N12 predicts that Co substituting for Ir in Hf2MnIr (P4/mmm) (1 in 8) has a density of electronic states g(E) within roughly 0.4 eV on either side of the Fermi level of 0.498 states/eV per atom, a spin polarization ratio near the Fermi energy of 2.74 %, a total spin magnetic moment of the cell of 0.634 μ_B and a highest spin magnetic moment among all atomic sites of 0.739 μ_B.
DFT (LDA) gives a neutral aluminum interstitial in Ag3Al5 (P2/m) (calculated in a cell of 32 atoms) a density of electronic states g(E) within roughly 0.4 eV on either side of the Fermi level of 0.292 states/eV per atom.
DFT-HSE06 predicts that a substitutional cadmium impurity at the lanthanum site in GdFeO3-type LaTiO3 (12.5% Cd doping) has a density of electronic states g(E) within roughly 0.4 eV on either side of the Fermi level of 0.257 states/eV per atom.
DFT-PBEsol predicts that a neutral copper-on-platinum antisite (site 1 of 4) in Pt2Cu3 (Pm) (calculated in a cell of 30 atoms) has a density of electronic states g(E) within roughly 0.4 eV on either side of the Fermi level of 0.531 states/eV per atom.